Simulation summary

crystal  symmetry  system  method  remark  heat of solution of bulk gallium at the Al-rich limit [eV]  heat of solution of bulk gallium at the Sc-rich limit [eV]
Al3Sc  Pm-3m  Ga on Sc's site, rich limits set by the pure elements or spontaneous vacancies, ignoring other compounds  PBEsol on r2SCAN geometries  not checked against measurements  0.81  2.70